Calculations on an O atom (bonded to 3 Ga at 1.85 to 1.89 Å) in amorphous InGaZnO4 with a low mass density of 5.24 g cm⁻³ (defect-free, melt-quenched sample 8) with HSE06 on r2SCAN geometries (remark: such values missed their lab check; a learned potential made the glass) yield a C_Q(¹⁷O) of 5.95 MHz. Calculations on the reaction N-H* + Hf(NMe2)4 → N-Hf(NMe2)3* + HNMe2 (Hf(NMe2)4 = tetrakis(dimethylamido)hafnium) at a full inhibitor layer of trichloro(propyl)silane (bound by Si(nPr)Cl3 + H* → SiC3H7Cl2* + HCl; 2.6 per nm²), less one molecule per cell, on amorphous Si3N4 with 4.3 NH2 and 4.3 NH per nm² (1.16 nm² cell) with r2SCAN+rVV10 (remark: not checked against measurements; its edge-sharing tetrahedra may be unusually reactive; one patch of a glass that a learned potential made; the slab has a lower form) yield an energy of the transition state with respect to the separated reactants of 0.50 eV, an E_a from the adsorbed state of 1.13 eV, a transition-state energy difference between the inhibited and uninhibited surfaces (inhibited − uninhibited, each at its best site) of 1.41 eV, an energy of the adsorbed products relative to the separated reactants of 0.12 eV and an overall reaction energy, separated reactants to separated products of 0.09 eV. Calculations on a substitutional Cu impurity at the Al site (Cu_Al) in magnesium aluminate spinel [Fd-3m, cubic] with hybrid DFT (HSE06) (remark: this method missed its lab check on levels) yield a luminescence band width at 300 K for capture of an electron by the defect with charge 0 of 0.78 eV. With r2SCAN ΔSCF on r2SCAN+rVV10 geometries, we obtain for a surface Si atom (bonded to Si, and to 2 F and N of the adsorbate; 0.1 Å above the adsorbate-free surface's top heavy atom) beside reacted NF3 (split into N (on Si) and 3 × F (on Si)) on clean Si(100)-p(2×2) with buckled dimers (coverage 0.85 × 10¹⁴ cm⁻²) (remark: other products may be lower) a binding energy E_b of the silicon 2p3/2 level with respect to the vacuum level of the surface without adsorbates (calibrated to one measured line) of 107.02 eV, a Si 2p3/2 chemical shift referenced to the substrate's own Si 2p3/2 line of 2.77 eV, an initial-state term of ΔE_B(Si 2p3/2) relative to the substrate line of 1.47 eV and a final-state relaxation term in BE(Si 2p3/2) − BE(substrate Si 2p3/2) of 1.30 eV. With rev-vdW-DF2, we obtain for Al-terminated Al3Ta(110) with subsurface interstitial H (H coverage of 1.4 atoms/nm², most favorable site 2.15 to 4.3 Å beneath the surface) (remark: this method missed its lab check on pure metals) an absorption energy of H relative to ½ H2(g) (negative = exothermic) of 0.47 eV and an energy difference ΔE with respect to H at the surface adsorption site of 0.43 eV. Calculations on the reaction O-H* + GeCl4 → O-GeCl3* + HCl on a-Si2N2O surface with 1.7 NH2 nm⁻², 3.4 OH nm⁻² and 3.4 NH nm⁻² (1.18 nm² surface unit cell) with r2SCAN+rVV10 (remark: not checked against measurements; its edge-sharing tetrahedra may be unusually reactive; one patch of a glass that a learned potential made; the slab has a lower form) yield an overall reaction energy, separated reactants to separated products of -0.11 eV. With HSE06 on r2SCAN geometries, we obtain for a Ga atom (bonded to 4 O; 2.58 Å from the defect) at interstitial H (charge +1; as a hydroxyl; nearest metals Zn at 2.2 Å, Zn at 2.4 Å, Zn at 2.4 Å, Ga at 2.6 Å and Zn at 2.8 Å) in amorphous oxide with a metal composition of In:Ga:Zn = 1:3:6 (remark: such values missed their lab check; a learned potential made the glass; includes a lasting rearrangement of the glass) a C_Q (e²qQ/h) of ⁷¹Ga of -16.7 MHz. With transition-state theory on ωB97M(2)//PBE0-D3(BJ), we obtain for the gas-phase reaction MoHF3 → MoF2 + HF (remark: not checked against measurements; the products need a change of spin) a log10[k∞(200 °C)/s⁻¹] of -16.8, a log10[k∞(300 °C)/s⁻¹] of -11.4 and a log10[k∞(400 °C)/s⁻¹] of -7.6.